Computed values

optB88-vdW run on NbVW (space group Imma), neutral W vacancy, 36-atom cell finished: near-Fermi-level density of states (DOS, window half-width ≈ 0.4 eV) = 0.817 states/eV per atom
LAK run on Ti-Mo-Co-Ni compound Ti₄Mo₂CoNi (space group I4/mmm) finished: near-Fermi-level density of states (DOS, window half-width ≈ 0.4 eV) = 0.887 states/eV per atom
vdW-DF-cx run on Sc-Ir-Co compound Sc₆IrCo₅ (space group Cmmm), (010) surface plane, 13.1 Å film (remark: doubtful: it includes the strain energy of another functional's geometry) finished: specific surface energy = 2.28 J/m2
DFT-PBEsol run on Zr4C2O (space group C2/m) finished: bulk modulus B0 = 179 GPa
PET-OMAD-S (machine-learned potential) run on Cd₈SSeTe₆ (space group R3m), neutral sulfur-on-tellurium antisite (site 4 of 6), 48-atom cell, from the pure elements finished: energy of formation = -0.40 eV
DFT-PBEsol run on In₃Ga₃P₂As₄ (space group Pm) finished: formation energy from the elements = -0.24 eV per atom
PET-OMat-S (machine-learned potential) run on strontium palladium antimonide (SrPdSb) (space group P6̄m2), (112̄0) surface plane, 9.1 Å film finished: specific surface energy = 0.75 J/m2
PBEsol+D3(BJ) run on indium gallium selenide (InGaSe₃) (space group C2/m), sheet, 1 layer finished: calculated lowest direct band-gap energy E_dir = 1.415 eV